Computed values

r2SCAN meta-GGA gives YScZn (space group No. 107) a states at the Fermi level of 0.83 per eV per atom.
r2SCAN meta-GGA predicts that Sc3Mg5 (space group No. 229) has a states at the Fermi level of 0.67 per eV per atom.
r2SCAN meta-GGA predicts that Zr6Rh7Al16 (space group Fm-3m) has a states at the Fermi level of 0.49 per eV per atom.
r2SCAN meta-GGA predicts that Y3AlN (space group No. 63) has a states at the Fermi level of 0.37 per eV per atom.